{"formula": "tetragonal SmBi2O4Br", "sg": "P4/mmm, tetragonal", "case": "neutral H interstitial (H(i)), 32-atom simulation cell, with respect to the elemental phases", "xc": "MACE-MPA-0 (machine-learned potential)", "formation energy [eV]": 0.03}
{"formula": "Mo3RuIrPt", "sg": "Amm2", "case": "neutral Mo-on-Ir antisite (site 1 of 2), 36-atom cell", "xc": "N12", "electronic DOS in a window of about ±0.4 eV centered on the Fermi energy [states/eV per atom]": 0.841}
{"formula": "hexagonal SrTa4O11", "sg": "P6_322, hexagonal", "case": "substitutional Sb on the Ta site (Sb(Ta)) (site 1 of 2), site fraction 1/8", "xc": "hybrid DFT (HSE06)", "theoretical max. energy gap near E_F [eV]": 5.149, "theoretical gap between the highest occupied and lowest unoccupied levels [eV]": 5.149}
{"formula": "monoclinic PdAgBr6", "sg": "C2/m, monoclinic", "xc": "r2SCAN+D3(BJ)", "electronic DOS in a window of about ±0.4 eV centered on the Fermi energy [states/eV per atom]": 0.403}
{"formula": "(110)-oriented tetragonal Ta8Au surface", "sg": "I4/mmm, tetragonal", "case": "13.6 Å thick", "xc": "DFT (r2SCAN)", "vacuum work function [eV]": 4.79}
{"formula": "orthorhombic GdSI", "sg": "Pmmn, orthorhombic", "xc": "rVV10", "E_form [eV atom⁻¹]": -2.06}
{"formula": "tetragonal Ca2PdH4", "sg": "I4/mmm, tetragonal", "case": "neutral Cu interstitial (Cu(i)), 35-atom simulation cell, with respect to the elemental phases", "xc": "DFT (LDA)", "remark": "doubtful: it includes the strain energy of another functional's geometry", "formation energy [eV]": 0.71}
{"formula": "cubic ordered Ni2Sn0.5Ge0.5S4", "sg": "F-43m, cubic", "xc": "DFT (LDA)", "cell volume per atom [Å3/atom]": 16.6}
{"formula": "rhombohedral ScGaO3", "sg": "R-3, rhombohedral", "xc": "hybrid DFT (HSE06)", "theoretical band gap E_g [eV]": 5.96}
{"formula": "orthorhombic ZrTa5Mo6", "sg": "Immm, orthorhombic", "xc": "r2SCAN+D3(BJ)+SOC", "remark": "doubtful: it includes the strain energy of another functional's geometry", "E_form [eV atom⁻¹]": -0.14}
{"formula": "HfIr6Si4", "sg": "P-6m2", "case": "neutral Hf-on-Ir antisite (12-fold site), 33-atom cell", "xc": "DFT (r2SCAN)", "electronic DOS in a window of about ±0.4 eV centered on the Fermi energy [states/eV per atom]": 0.388}
{"formula": "trigonal KRhTe2", "sg": "P-3m1, trigonal", "case": "substitutional Ru on the Rh site (Ru(Rh)), site fraction 1/9", "xc": "DFT (r2SCAN)", "substitution energy [eV]": 1.17}